First-principles data

Co2HfSiGe (I4mm), 1/1 superlattice by MACE-MPA-0 (machine-learned potential) => formation energy -0.59 eV atom⁻¹
TaFe4Zn (F-43m) by LDA => formation energy -0.20 eV atom⁻¹
Mg2SnSiN4 (Cm), 1/1 superlattice by WC (remark: doubtful: it includes the strain energy of another functional's geometry) => formation energy -0.84 eV atom⁻¹
CdSe (cadmium(II) selenide) (P63/mmc) by RPA@PBEsol (remark: doubtful: it includes the strain energy of another functional's geometry) => formation energy -0.57 eV atom⁻¹; vs expt.: CdSe (α, P63mc): formation enthalpy = -146.8 kJ/mol (298.15 K, Knudsen/torsion effusion)